InGaBr6 in C2 | rVV10 (remark: without LO-TO splitting) | highest Γ-point phonon frequency: 203 1/cm
Sc6Al2O (scandium aluminum oxide) in Fm-3m, cubic | HSE06 hybrid DFT (remark: without LO-TO splitting) | highest Γ-point phonon frequency: 426 1/cm
Ag3CuS2 (silver copper sulfide) in R-3m, rhombohedral | PET-OMat-S (machine-learned potential) (remark: without LO-TO splitting) | highest Γ-point phonon frequency: 418 1/cm
Sr2HfPtO6 (strontium hafnium platinum oxide) in C2/m, monoclinic, (001) biaxial strain, ε = +1.5% | r2SCAN meta-GGA (remark: without LO-TO splitting) | highest Γ-point phonon frequency: 800 1/cm
Mg2ZnO3 (magnesium zinc oxide) in C2/m, monoclinic | r2SCAN meta-GGA (remark: without LO-TO splitting) | highest Γ-point phonon frequency: 567 1/cm
KNaTl2Br4 in P2/m | r2SCAN meta-GGA (remark: without LO-TO splitting) | highest Γ-point phonon frequency: 143 1/cm
intermetallic YCu in P6_3/mmc, hexagonal, using the YPt cell parameters | MACE-MPA-0 (machine-learned potential) (remark: without LO-TO splitting) | highest Γ-point phonon frequency: 119 1/cm
CuCs4KO2Se in P4/mmm, tetragonal | DFT (PBEsol) (remark: without LO-TO splitting) | highest Γ-point phonon frequency: 618 1/cm